formula & space group & system & theory & remark & result \\
\hline
MgZnGe2O6 & R3 & - & rigid-ion Morse (force field) & - & G$_{VRH}$ 89.63 GPa; aggregate Young's modulus Y (VRH) 232.2 GPa; C11 383.4 GPa; C12 147.8 GPa; C13 88.76 GPa; C33 309.0 GPa \\
ordered Ge$_{2.5}$Si$_{0.5}$C & P3m1, no. 156 & arsenic incorporated on the germanium sublattice (next to 3 Ge and 1 Si), 1 in 20 & PBEsol & doubtful & substitution energy E$_{sub}$ 0.36 eV \\